r2SCAN predicts that a CuPbAsO₄(110) slab (space group P1̄, #2) has an E_surf of 0.3 J/m2.

r2SCAN gives the (310) surface of DyAl (space group Pm-3m) an E_surf of 1.4 J/m2.

r2SCAN+rVV10 predicts that a Zn₂BaSb₂(101) slab (space group Pnma, #62) has an E_surf of 0.7 J/m2.

r2SCAN predicts that a Hf₅TlN₄(101̄7) slab (space group R3̄m, #166) has an E_surf of 1.6 J/m2.

r2SCAN gives the (10-13) surface of CuScS2 (space group P3m1) an E_surf of 0.6 J/m2.

r2SCAN predicts that a B2 AlRh(210) slab has an E_surf of 2.4 J/m2.

r2SCAN gives a perovskite LuNdO₃(100) slab an E_surf of 1.3 J/m2.

r2SCAN predicts that the (100) surface of SrCdAl3 (space group I4mm) has an E_surf of 0.9 J/m2.

r2SCAN+rVV10 predicts that an AlRbTe₂(110) slab (space group I4/mcm, #140) has an E_surf of 0.3 J/m2.

r2SCAN predicts that the (10-17) surface of Y2AsS (space group R-3m) has an E_surf of 1.0 J/m2.

r2SCAN predicts that a CoFe₂Si(113) slab (space group P4/nmm, #129) has an E_surf of 2.5 J/m2.

r2SCAN+rVV10 gives a Cs₃P₂I₉(0001) slab (space group P3̄m1, #164) an E_surf of 0.1 J/m2.

r2SCAN predicts that a Zn₈HfSi₇Sb₁₆(105) slab (space group I4̄, #82) has an E_surf of 0.6 J/m2.

r2SCAN predicts that an YRb₅O₄(011) slab (space group Pmmn, #59) has an E_surf of 0.3 J/m2.

r2SCAN predicts that a Zn₈Ge₄Si₄BiP₁₅(012̄) slab (space group P1, #1) has an E_surf of 0.8 J/m2.

r2SCAN+rVV10 gives an alpha-Zr(112̄1) slab (space group P6₃/mmc, #194) an E_surf of 2.0 J/m2. In the lab, Zr (α (hcp), P63/mmc) shows a mean surface energy of 1.9 J/m².

r2SCAN predicts that the (021) surface of BiV47N24 (space group Cm) has an E_surf of 2.5 J/m2.

r2SCAN gives a TaTiC₂(001) slab (space group P4/mmm, #123) an E_surf of 1.7 J/m2.

r2SCAN predicts that the (100) surface of Sc15Mo8ReO48 (space group Fmm2) has an E_surf of 1.0 J/m2.

r2SCAN predicts that a NiNa₂F₄(110) slab (space group Pbam, #55) has an E_surf of 0.7 J/m2.

LDA predicts that a FeB-type HfB(211) slab has an E_surf of 2.9 J/m2.

r2SCAN+rVV10 gives an InNaSe₂(101̄4) slab (space group R3̄m, #166) an E_surf of 0.4 J/m2.

r2SCAN+rVV10 gives a Cd₂Ti₄N(331) slab (space group Fd3̄m, #227) an E_surf of 1.6 J/m2.

r2SCAN gives the (210) surface of HgZn3Te4 (space group Pmn21) an E_surf of 0.2 J/m2.